{"compound": "TiMnCoGe", "space_group": "F4̄3m, #216", "method": "PBEsol", "remark": "doubtful: the gap is so narrow that the bands may be crossed or inverted", "calculated smallest direct gap [eV]": 0.081}
{"compound": "ordered CdS₀.₅Se₀.₅", "space_group": "R3m, #160", "system": "neutral H interstitial defect, supercell of 48 atoms", "method": "TASK", "calculated widest gap near the Fermi level [eV]": 1.936, "calculated gap between filled and empty levels [eV]": 0.000}
{"compound": "ordered Ga₀.₄Al₀.₆P", "space_group": "R3m, #160", "system": "(112̄0) surface plane, 5.8 Å thick layer", "method": "HSE06", "surface energy [J/m²]": 1.00}
{"compound": "Mo3Pt2Cu3", "space_group": "P-4m2", "system": "neutral Cu vacancy (next to 4 Cu, 4 Mo and 4 Pt), 32-atom cell, from the pure elements", "method": "r2SCAN", "formation energy [eV]": 1.26}
{"compound": "Cs2AuMnBr6", "space_group": "I4/mmm", "method": "HSE06", "net magnetic moment [μB per atom]": 0.40}
{"compound": "Hf₄ZrSe₈Te₂", "system": "neutral Se vacancy (site 8 of 8) in a sheet, supercell of 30 atoms", "method": "PBEsol", "work function [eV]": 4.76}
{"compound": "In3AlP2Sb2", "space_group": "Amm2", "method": "PBEsol", "bulk modulus [GPa]": 56}
{"compound": "InMnF₃", "space_group": "Ama2, #40", "system": "(100) surface plane, 8.1 Å thick layer", "method": "HSE06", "remark": "not the ground state", "electron affinity [eV]": 2.40}
{"compound": "KNa₃H₄S₄", "space_group": "P1, #1", "method": "PBEsol", "mean distance from Na to its 8 nearest neighbours [Å]": 3.005}
{"compound": "Sc₄GeN₃", "space_group": "P6₃/mmc, #194", "method": "r2SCAN+SOC", "formation energy [eV per atom]": -1.85}
{"compound": "Sc₂AgGa", "space_group": "P4/mmm, #123", "system": "Sn substituting for Ga, substitution level 1/8", "method": "r2SCAN", "density of states within about 0.4 eV of the Fermi level [states/eV per atom]": 0.674}
{"compound": "Cd₃HgZn₃Te₇", "space_group": "Cm, #8", "system": "In substituting for Zn (site 2 of 3), substitution level 1/9", "method": "HSE06", "calculated widest gap near the Fermi level [eV]": 1.211, "calculated gap between filled and empty levels [eV]": 0.000}
{"compound": "ordered Sc₃Hf₀.₅Zr₀.₅", "space_group": "Pmm2, #25", "method": "PBEsol", "volume [Å³ per atom]": 22.9}
{"compound": "CaIr₂B₂", "system": "(010)-oriented film, ~9 Å thick, outermost Ca replaced by Sr", "method": "EV93", "work function [eV]": 3.44}
{"compound": "ordered Hf₀.₅Ti₀.₅S₂", "system": "Ta substituting for Hf in a sheet, substitution level 1/6", "method": "PET-OMat-S (machine-learned potential)", "substitution energy [eV]": 1.49}
{"compound": "SrAu₂SiSe₄", "space_group": "I222, #23", "system": "(010) surface plane, 15.4 Å thick layer", "method": "r2SCAN", "surface energy [J/m²]": 0.38}